First-principles data

compound	symmetry	system	method	result
HgZnSeS	P3m1	-	PET-OMAD-S (machine-learned potential)	bulk modulus K 58 GPa
MgZnO2	P4/mmm	(110) surface, 12.6 Å film	PBE+U	E_vac − E_CBM 2.83 eV